Simulation summary

When Hf2ZrSnO8 (Immm, No. 71) is calculated with LAK (remark: doubtful: it includes the strain energy of another functional's geometry), the formation energy referenced to the Cmmm phases of HfSnO4 and HfZrO4 is 13.58 meV per atom.